- layered hexagonal (held flat) GaN with Mg on 8.33% of the cation sites and Zr on 8.33% of the cation sites, clamped to the wurtzite phase's (0001) plane at 0% biaxial strain, one quasi-random Ga40Mg4Zr4N48 cell: LDA (remark: not checked against measurements) unit-cell edge length a 3.207 Å, unit-cell edge c 4.923 Å
- [Ta(C7H4O3)(OH)3(H2O)] in aqueous solution, distorted octahedral, singlet, ligand bound by 1 carboxyl O and 1 phenolic O; ligand, in any protonation state: salicylate: ωB97M-V/SMD//B3LYP-D4 with no outer waters q_IAO(Ta) 2.00 e, intrinsic atomic orbital charge on the salicylate ligand -1.10 e, average OH ligand charge (IAO) -0.36 e, intrinsic atomic orbital (IAO) charge of the aqua ligand 0.19 e, net atomic charge of the most positive H from IAO population analysis 0.443 e
- cubic indium oxide, B atom occupying an O lattice site (B_O), 1E20 defects/cm3 of charge +5, B shifted off its lattice site (interstitial-like, adjacent vacancy), phonon scattering by carriers not included: HSE06 (partly with r2SCAN force constants) + T-matrix and Boltzmann transport (remark: the same calculation in r2SCAN missed its lab check on dopants that give free carriers) lattice thermal conductivity κL at 300 K in the mass-only approximation for defect scattering 12.8 W m⁻¹ K⁻¹
- polar orthorhombic (Pca21) Hf0.75Zr0.25O2 with Y on 12.5% of the cation sites and compensating vacancies on 3.12% of the O sites, 0 GPa, one Hf21Zr7Y4O62 quasirandom supercell, spatially uniform +P to −P switching, tetragonal pathway: GGA-PBEsol (remark: the same calculation in r2SCAN+rVV10 missed its lab check; real films switch at far lower fields) theoretical intrinsic coercivity from the steepest slope of the polarization-reversal path, forward 7.6 MV/cm, intrinsic Ec from the steepest slope of the path (backward) 3.3 MV/cm